DFT results

formula	system	functional	remark	result
bare (0001) face of ruthenium	reaction AlH3(NMe3) → AlH2(NMe3)* + H* (AlH3(NMe3) = trihydrido(trimethylamine)aluminium) at a full inhibitor layer of aniline (bound by aniline → C6H6N* + ½ H2; 1.9 per nm²), lateral cell area: 1.57 nm²	r2SCAN+rVV10	not checked against measurements	apparent barrier (transition state vs. separated reactants) -3.59 eV; barrier height measured from the adsorbed state 0.19 eV; ΔETS = ETS(with inhibitor) − ETS(without inhibitor), best site on each surface 0.99 eV
methyl-functionalized amorphous SiO2 (model of SiOCH) with 2.8 Si-CH3/nm² and 1.4 OH/nm²	reaction RuCpEt(CO)2 → Ru(C5H5)Et(CO)* + CO (RuCpEt(CO)2 = dicarbonyl(cyclopentadienyl)(ethyl)ruthenium) at a full inhibitor layer of (dimethylamino)trimethylsilane (bound by SiMe3(NMe2) + H* → SiC3H9* + C2H7N; 0.7 per nm²), lateral cell area: 1.45 nm²	ωB97M-V//r2SCAN+rVV10	not checked against measurements; an unconfirmed saddle; one patch of a glass that a learned potential made; the slab may have a lower form	apparent barrier (transition state vs. separated reactants) 1.37 eV; barrier height measured from the adsorbed state 2.07 eV; ΔETS = ETS(with inhibitor) − ETS(without inhibitor), best site on each surface -0.02 eV
non-crystalline Si3N4 with 4.3 surface NH2 and 4.3 surface NH per square nanometer	reaction Mo(CO)6 → Mo(CO)5* + CO at a full inhibitor layer of pivalic acid (bound by tBuCOOH + NH2* → C5H9O2* + NH3; 3.4 per nm²), less one molecule per cell,, lateral cell area: 1.16 nm²	r2SCAN+rVV10	not checked against measurements; its edge-sharing tetrahedra may be unusually reactive; one patch of a glass that a learned potential made; the slab has a lower form	apparent barrier (transition state vs. separated reactants) 1.16 eV; barrier height measured from the adsorbed state 1.74 eV; ΔETS = ETS(with inhibitor) − ETS(without inhibitor), best site on each surface 0.62 eV; reaction energy from the separated reactants to the adsorbed products 0.43 eV; overall reaction energy, separated reactants to separated products 0.44 eV
amorphous Al2O3 with 7.2 OH per nm²	reaction O-H* + MoOCl4 → O-MoOCl3* + HCl at a full inhibitor layer of acetic acid (bound by AcOH + OH* → C2H3O2* + H2O; 5.4 per nm²), 1.11 nm² cell	r2SCAN+rVV10	not checked against measurements; one patch of a glass that a learned potential made; the reference layer relaxed to a lower form; the slab has a lower form	apparent barrier (transition state vs. separated reactants) 2.00 eV; barrier height measured from the adsorbed state 3.02 eV; ΔETS = ETS(with inhibitor) − ETS(without inhibitor), best site on each surface 3.27 eV; reaction energy from the separated reactants to the adsorbed products 0.62 eV; overall reaction energy, separated reactants to separated products 0.97 eV